Cr3Rh3Ir2 (Immm) was studied in r2SCAN, where its field gradient Vzz (Ir) equals 11.4 ×10²¹ V/m², its field gradient's asymmetry (Ir) equals 0.04, its quadrupole coupling size (Ir) equals 224 MHz and its highest NQR line (Ir) equals 112 MHz. Within r2SCAN, BaIr2B2 (Fddd) is found to have a field gradient Vzz (Ir) of 36.2 ×10²¹ V/m² and a field gradient's asymmetry (Ir) of 0.34. CrRh<sub>8</sub>Pt<sub>2</sub> intermetallic (C2/m) was studied in r2SCAN, where its field gradient Vzz (Pt) equals -1.17 ×10²¹ V/m² and its field gradient's asymmetry (Pt) equals 0.27. Within r2SCAN, Pd<sub>2</sub>Cu<sub>2</sub>AgAu<sub>2</sub> intermetallic (C2/m) is found to have a field gradient Vzz (Au) of -5.76 ×10²¹ V/m² and a field gradient's asymmetry (Au) of 0.24.